Simulation summary

1. Ca2MgO3 in P-3m1, As substituting for O (next to 3 Ca and 3 Mg), 1 in 12: r²SCAN+rVV10 net spin magnetic moment per cell 1 μ_B, largest atomic spin magnetic moment 0.377 μ_B
2. AuPt2Te3 (0001) in P-3m1, no. 164, 5.1-Å-thick slab: r²SCAN+SOC calculated bandgap 0.00 eV
3. Zn5ScMg4 (101) in P4/mmm, no. 123, 12.8-Å-thick slab: HSE06 calculated bandgap 0.00 eV
4. orthorhombic CuGeO3, substitutional nickel on the germanium site, substitution level 1/6: r²SCAN+rVV10 (remark: not the ground state; doubtful) lattice parameter along the a axis 8.242 Å, b-axis lattice constant 2.932 Å, lattice parameter c 4.752 Å, average distance from the impurity site to the 4 nearest atoms 1.835 Å, change in average atomic volume -1.413 %
5. Co2Zr3Sc2 in P-1, no. 2: HSE06 calculated bandgap 0.00 eV
6. Fe3Tl2S4 in Ibam, no. 72: PBEsol+DMFT maximum long-time d-shell magnetic moment in the paramagnetic phase 0.798 μ_B, max. instantaneous d moment 1.967 μ_B
7. θ-Al2O3 in C2/m, no. 12, substitutional rhodium on the aluminum site (6-fold site), substitution level 1/24: rev-vdW-DF2 calculated width of the largest electronic gap close to EF 2.554 eV, calculated gap between the highest occupied and lowest unoccupied levels 2.554 eV; vs experiment: undoped Al2O3 (θ, C2/m): band gap = 7.4 eV
8. Cu6Pt in R-3, no. 148: PET-OMAD-S (machine-learned potential) (remark: without LO-TO splitting) top zone-centre optical mode 228 cm-1
9. GaZn3Y3La in R3m, no. 160: PBEsol N(E) within ~0.4 eV of EF 0.851 states/eV per atom, isotropic shear modulus μ (Hill approximation) 32.03 GPa, isotropic Young's modulus in the Voigt–Reuss–Hill (VRH) scheme 82.14 GPa, Γ-point frequency of the computational cell's topmost phonon branch 156.0 cm-1, enthalpy of mixing ΔH_mix from the R-3m end members La4Zn3Ga and Y4Zn3Ga 18.41 meV per atom, VRH Poisson's ratio 0.282
10. PtRhRuNb in Pmmm, no. 47: HSE06 N(E) within ~0.4 eV of EF 0.373 states/eV per atom
11. SnTl2SrCl6 in R3, no. 146, substitutional cadmium on the thallium site (site 2 of 2), substitution level 1/8: PBEsol net spin magnetic moment per cell 1 μ_B, largest atomic spin magnetic moment 0.419 μ_B
12. pyrite-type PbO2 in Pa-3, Mg substituting for Pb, 12.5% Mg: TPSS net spin magnetic moment per cell 2.031 μ_B, largest atomic spin magnetic moment 0.230 μ_B